{"compound": "LiS2Y", "space_group": "R-3m", "method": "DFT-PBEsol", "polycrystalline shear modulus in the Voigt-Reuss-Hill approximation [GPa]": 32.70, "VRH Young's modulus [GPa]": 81.25, "C11 [GPa]": 120.0, "C12 [GPa]": 33.06, "C13 [GPa]": 25.39}
{"compound": "Pd3PtSi4", "space_group": "R3", "method": "MACE-MPA-0 (machine-learned potential)", "polycrystalline shear modulus in the Voigt-Reuss-Hill approximation [GPa]": 14.31, "VRH Young's modulus [GPa]": 41.30, "C11 [GPa]": 133.4, "C12 [GPa]": 109.0, "C13 [GPa]": 110.1, "C33 [GPa]": 185.6}
{"compound": "ordered Mg0.5Cd0.5Se", "space_group": "R3m", "system": "in the unit cell of MgCdS2", "method": "DFT-PBE", "polycrystalline shear modulus in the Voigt-Reuss-Hill approximation [GPa]": 9.24, "VRH Young's modulus [GPa]": 26.70, "C11 [GPa]": 98.77, "C12 [GPa]": 75.28, "C13 [GPa]": 69.07}
{"compound": "AgCLiO3", "space_group": "P1", "system": "P1 ordering, 67% unlike pairs", "method": "MACE-MPA-0 (machine-learned potential)", "remark": "doubtful: it relaxed to a cell whose proportions differ from the given one's by over 8%", "polycrystalline shear modulus in the Voigt-Reuss-Hill approximation [GPa]": 11.65, "VRH Young's modulus [GPa]": 31.08, "highest zone-center phonon frequency of the computed cell [cm⁻¹]": 1512, "Voigt-Reuss-Hill Poisson ratio ν_VRH": 0.333, "isotropic aggregate VP [km/s]": 3.593, "transverse sound velocity vt of the polycrystalline aggregate [km/s]": 1.796}